Calculated properties

Ti at the Σ13 (320)[001] symmetric tilt grain boundary in fcc Cu, one solute per 0.69 nm² of GB, occupying the most loosely packed Cu site
functional: r2SCAN
remark: this method missed its lab check
solute segregation energy, referenced to a substitutional site in bulk Cu (negative values favour segregation): -0.57 eV